First-principles data

r2SCAN run on Si: the Si(001) surface with 1 Cl, 1 F and 2 H added, structure 48e024 finished: E_rel (start = 0) = -2.92 eV
PBEsol run on HfO2: monoclinic HfO2 with 2 N and 1 Si added, and 1 Hf and 1 O removed, structure 3da9a2 finished: E_rel (start = 0) = -0.45 eV
PBEsol run on SiC: 4H-SiC with 1 Al and 3 C added, and 3 Si removed, structure 301c0c finished: E_rel (start = 0) = -1.22 eV
r2SCAN run on Ge: the Ge(001) surface with 1 Cl, 1 Ge, 1 S and 2 H added, structure 9dbd83 finished: E_rel (start = 0) = -0.12 eV